crystal; method; Cl-H distance (broken bond, in the product) [Å]; Cl-H Mayer bond order (broken bond, in the product); Ir-Cl distance (new bond in the product) [Å]; Ir-Cl Mayer bond order (new bond in the product); Ir-H distance (new bond in the product) [Å]; Ir-H Mayer bond order (new bond in the product)
gas-phase oxidative addition IrCp + HCl → IrHCpCl; ωB97X-D3(BJ); 2.70; 0.00; 2.26; 0.93; 1.60; 0.93